First-principles data

HISS run on O-site N dopant in a-InGaZnO4 (270 K/ps quench), 4-fold O site, pre-defect distances 1.87/1.98 Å to Zn and 2.08/2.22 Å to In (remark: a learned potential made the glass; not checked against measurements, and a related check on crystals missed; one site in one model) finished: reaction energy ΔE for V_O (charge 0) + ½N2 → filled site (charge -1) with EF at the conduction band minimum (negative if favourable) = -0.57 eV, reaction energy ΔE for V_O (charge +2) + ½N2 → filled site (charge -1) with EF at the conduction band minimum (negative if favourable) = -2.05 eV
DD-PBE0 run on one F atom replacing one O atom in amorphous In-Ga-Zn oxide (In:Ga:Zn atomic ratio 1:2:1), at the position of a host O atom formerly bound to Ga (1.82 Å), Ga (1.85 Å) and Ga (2.09 Å) (remark: a learned potential made the glass; not checked against measurements; one site in one model) finished: reaction energy ΔE for V_O (charge 0) + ½F2 → filled site (charge +1) with EF at the conduction band minimum (negative if favourable) = -3.46 eV, reaction energy ΔE for V_O (charge +2) + ½F2 → filled site (charge +1) with EF at the conduction band minimum (negative if favourable) = -5.50 eV
HISS run on F on O's site in amorphous In-Ga-Zn oxide (In:Ga:Zn = 3:2:1), at an O site originally bonded to Ga at 1.85 Å, Ga at 1.97 Å, In at 2.25 Å, In at 2.63 Å (remark: a learned potential made the glass; not checked against measurements; one site in one model) finished: reaction energy ΔE for V_O (charge 0) + ½F2 → filled site (charge +1) with EF at the conduction band minimum (negative if favourable) = -4.20 eV, reaction energy ΔE for V_O (charge +2) + ½F2 → filled site (charge +1) with EF at the conduction band minimum (negative if favourable) = -4.51 eV
DD-PBE0 run on N on O's site in amorphous In-Ga-Zn oxide (In:Ga:Zn = 1:4:1), mean over sites (remark: a learned potential made the glass; not checked against measurements, and a related check on crystals missed) finished: reaction energy ΔE for V_O (charge 0) + ½N2 → filled site (charge -1) with EF at the conduction band minimum (negative if favourable) = -0.74 eV, reaction energy ΔE for V_O (charge +2) + ½N2 → filled site (charge -1) with EF at the conduction band minimum (negative if favourable) = -2.23 eV
HSE06 (relaxed in HSE06) run on F on O's site in amorphous In-Ga oxide (In:Ga = 1:5), at an O site originally bonded to Ga at 1.85 Å, Ga at 1.85 Å, Ga at 1.89 Å (remark: a learned potential made the glass; not checked against measurements; one site in one model) finished: reaction energy ΔE for V_O (charge 0) + ½F2 → filled site (charge +1) with EF at the conduction band minimum (negative if favourable) = -4.01 eV, reaction energy ΔE for V_O (charge +2) + ½F2 → filled site (charge +1) with EF at the conduction band minimum (negative if favourable) = -4.78 eV
r2SCAN meta-GGA run on one N atom replacing one O atom in amorphous In-Ga-Zn oxide (In:Ga:Zn atomic ratio 5:1:6), at an O position whose bonds to In were 1.99, 2.19, 2.20 and 2.24 Å long before the defect was created (remark: a learned potential made the glass; not checked against measurements, and a related check on crystals missed; one site in one model) finished: reaction energy ΔE for V_O (charge 0) + ½N2 → filled site (charge -1) with EF at the conduction band minimum (negative if favourable) = 0.88 eV, reaction energy ΔE for V_O (charge +2) + ½N2 → filled site (charge -1) with EF at the conduction band minimum (negative if favourable) = 1.52 eV
HISS run on N_O defect in a-Ga-Zn-O (Ga/Zn = 1/2), O site originally coordinated by two Ga at 1.86 and 1.87 Å and one Zn at 2.00 Å (remark: a learned potential made the glass; not checked against measurements, and a related check on crystals missed; one site in one model) finished: reaction energy ΔE for V_O (charge 0) + ½N2 → filled site (charge -1) with EF at the conduction band minimum (negative if favourable) = -1.03 eV, reaction energy ΔE for V_O (charge +2) + ½N2 → filled site (charge -1) with EF at the conduction band minimum (negative if favourable) = -2.37 eV
DD-PBE0 run on F on O's site in amorphous In-Ga oxide (In:Ga = 1:2), at an O site originally bonded to Ga at 1.84 Å, Ga at 1.88 Å, In at 2.17 Å (remark: a learned potential made the glass; not checked against measurements; one site in one model) finished: reaction energy ΔE for V_O (charge 0) + ½F2 → filled site (charge +1) with EF at the conduction band minimum (negative if favourable) = -4.18 eV, reaction energy ΔE for V_O (charge +2) + ½F2 → filled site (charge +1) with EF at the conduction band minimum (negative if favourable) = -3.64 eV
HSE06 hybrid DFT run on N on O's site in amorphous In-Zn oxide (In:Zn = 5:1), at an O site originally bonded to In at 2.08 Å, In at 2.13 Å, In at 2.17 Å, In at 2.27 Å (remark: a learned potential made the glass; not checked against measurements, and a related check on crystals missed; one site in one model) finished: reaction energy ΔE for V_O (charge 0) + ½N2 → filled site (charge -1) with EF at the conduction band minimum (negative if favourable) = 0.95 eV, reaction energy ΔE for V_O (charge +2) + ½N2 → filled site (charge -1) with EF at the conduction band minimum (negative if favourable) = 1.77 eV
HSE06 (relaxed in HSE06) run on one N atom replacing one O atom in amorphous In-Ga-Zn oxide (In:Ga:Zn atomic ratio 2:1:2), original local environment of the O site: 1 Ga at 1.94 Å, 2 Zn at 1.98 and 1.99 Å, 1 In at 2.22 Å (remark: a learned potential made the glass; not checked against measurements, and a related check on crystals missed; one site in one model) finished: reaction energy ΔE for V_O (charge 0) + ½N2 → filled site (charge -1) with EF at the conduction band minimum (negative if favourable) = -0.21 eV
DD-PBE0 run on F_O defect in a-In-Ga-O (In/Ga = 2/1), O site originally coordinated by Ga (1.84 Å) and two In (2.11 and 2.20 Å) (remark: a learned potential made the glass; not checked against measurements; one site in one model) finished: reaction energy ΔE for V_O (charge 0) + ½F2 → filled site (charge +1) with EF at the conduction band minimum (negative if favourable) = -4.49 eV, reaction energy ΔE for V_O (charge +2) + ½F2 → filled site (charge +1) with EF at the conduction band minimum (negative if favourable) = -3.70 eV
HSE06 (relaxed in HSE06) run on N_O defect in a-In-Ga-O (In/Ga = 1/1), on the O site with neighbors Ga (1.89 Å), Ga (1.92 Å), In (2.16 Å) and Ga (2.20 Å) in the pristine host (remark: a learned potential made the glass; not checked against measurements, and a related check on crystals missed; one site in one model) finished: reaction energy ΔE for V_O (charge 0) + ½N2 → filled site (charge -1) with EF at the conduction band minimum (negative if favourable) = 0.48 eV, reaction energy ΔE for V_O (charge +2) + ½N2 → filled site (charge -1) with EF at the conduction band minimum (negative if favourable) = 0.63 eV